Simulation summary

crystal; system; measured; functional; density of states within about 0.2 eV of the Fermi level [states/eV per atom]; mean Fermi velocity [10⁵ m/s]; Drude plasma energy (mean over directions) [eV]; Drude plasma energy (in the basal plane) [eV]; Drude plasma energy (along c) [eV]; resistivity times mean free path, ρλ (mean over directions) [10⁻¹⁶ Ω m²]
fcc Au; uniaxial strain ∥ [111]: +1.5%, transverse dimensions constant; unstrained Au (Fm-3m): plasma energy = 9.03 eV, plasma energy = 8.6 eV (Drude fit to optical data), plasma energy = 8.89 eV (Drude fit to optical data); DFT (LDA); 0.295; 13.12; 8.744; 8.766; 8.699; 8.579